Computed values

According to hybrid DFT (HSE06), InAl2As3 in Cc has a calculated band-gap energy of 2.05 eV.
At the DFT (r2SCAN) level, C49 HfSi2 in Cmcm shows a calculated band-gap energy of 0.00 eV. Measurements on HfSi2 (Cmcm) find a band gap of 0 eV (metallic, no gap).
According to hybrid DFT (HSE06), Mg3HgBe4F16 in P-4 has a calculated band-gap energy of 6.16 eV.
At the hybrid DFT (HSE06) level, Al7BN8 in Cm shows a calculated band-gap energy of 5.08 eV.
At the r2SCAN+rVV10 level, Ac2O3 in P21/m shows a calculated band-gap energy of 3.07 eV.
At the DFT (r2SCAN) level, VAsO4 in P2_1/m shows a calculated band-gap energy of 2.44 eV.
At the DFT-PBEsol level, Sc15VRu8OsPt7 in R3m shows a calculated band-gap energy of 0.00 eV.
At the DFT (r2SCAN) level, CaYPt2 in P4/mmm shows a calculated band-gap energy of 0.00 eV.
According to DFT (r2SCAN), NiAu3Al8 in Pm-3m has a calculated band-gap energy of 0.00 eV.
At the hybrid DFT (HSE06) level, Fr2Pd3Se4 in Fmmm shows a calculated band-gap energy of 1.85 eV.
According to DFT (r2SCAN), Ru2Si in Pnma has a calculated band-gap energy of 0.00 eV.
According to HSEsol, Li2SeBr6 in P4_2/mnm has a calculated band-gap energy of 2.30 eV.
At the hybrid DFT (HSE06) level, MoSb12As11Te35I in Pm shows a calculated band-gap energy of 0.00 eV.
According to hybrid DFT (HSE06), YAgZnAs2 in P3m1 has a calculated band-gap energy of 0.92 eV.
At the hybrid DFT (HSE06) level, Tl2CdTiTe4 in I-42m shows a calculated band-gap energy of 1.39 eV.
According to hybrid DFT (HSE06), Zn4S3Cl2 in I-4m2 has a calculated band-gap energy of 3.88 eV.